Compound  System  Theory  Bond length from Fe to Cl [Å]  Bond length from Fe to hydroxide [Å]  Shortest bond length from Fe to water [Å]  Longest bond length from Fe to water [Å]
aqueous-phase [FeCl₂(OH)(H₂O)₂]−  trigonal bipyramidal, quintet  B3LYP-D4/C-PCM with no outer waters  2.401  1.929  2.274  2.287